According to hybrid DFT (HSE06), an O vacancy near the (1-100)-oriented 4H-SiC/SiO2 interface (site in the amorphous SiO2 film, 0.4 Å off interface 1, CN = 2 (Si)) (remark: one site in one model; its rebonding leaves an atom further out short of a bond; involves a charge that breaks a bond of the interface's own; this method missed its lab check) has an isotropic Si-29 hyperfine coupling of the atom with the most spin (charge state -1) of -578.5 MHz.